HSE06 predicts that Ge<sub>2</sub>ZrSiO<sub>6</sub> (Pmm2) has a calculated band gap of 2.70 eV.

LDA predicts that ordered Cu<sub>2</sub>Sb<sub>0.5</sub>As<sub>0.5</sub> (P4mm) (+2.25% biaxial strain parallel to (001)) has a calculated band gap of 0.00 eV.

r2SCAN gives Ti<sub>3</sub>TaO<sub>8</sub> (P2/m) a calculated band gap of 0.00 eV.

PBEsol predicts that Ta<sub>2</sub>MoRu<sub>3</sub>Si<sub>3</sub> (Amm2) has a calculated band gap of 0.00 eV.